First-principles data

InTaP2O8 in C2/m, No. 12; DFT (r2SCAN); formation energy -2.47 eV per atom
Ti2NbGa2 in P4/mbm, No. 127; SCAN+rVV10 (remark: doubtful: it includes the strain energy of another functional's geometry); formation energy -0.49 eV per atom